Formula; System; Method; Remark; Result
clean TiN(100) surface; "reaction MoO2Cl2 → MoO2Cl* + Cl* at a full inhibitor layer of bis(dimethylamino)dimethylsilane (bound by SiMe2(NMe2)2 → SiC4H12N* + C2H6N*; 1.1 per nm²), surface cell area 1.78 nm², p = 10 Pa"; transition-state theory on rev-vdW-DF2//r²SCAN+rVV10; "not checked against measurements; from a constrained structure, not a true saddle; with estimated vibrations"; "Arrhenius activation energy of the surface reaction starting from the adsorbed state at 400 °C 0.49 eV; log10 of the rate constant from the adsorbed state in s⁻¹ at 400 °C 9.6; log10 of the backward rate constant (s⁻¹) at 400 °C 9.2; log10 of the one-way (forward) rate per site in s⁻¹ at 400 °C, with no reverse reaction 4.2"
clean (110) surface of molybdenum; "reaction MoO2(acac)2 → MoO(acac)2* + O* (MoO2(acac)2 = bis(acetylacetonato)dioxomolybdenum) at a full inhibitor layer of aniline (bound by aniline → C6H6N* + ½ H2; 2.6 per nm²), surface cell area 1.54 nm², p = 10 Pa"; transition-state theory on r²SCAN+rVV10; "not checked against measurements; from a constrained structure, not a true saddle; with estimated vibrations"; "Arrhenius activation energy of the surface reaction starting from the adsorbed state at 250 °C 0.73 eV; log10 A (s⁻¹), reaction from the adsorbed state, 250 °C 9.4; log10 of the rate constant from the adsorbed state in s⁻¹ at 250 °C 2.5; log10 of the backward rate constant (s⁻¹) at 250 °C -0.6; log10 of the one-way (forward) rate per site in s⁻¹ at 250 °C, with no reverse reaction -1.7"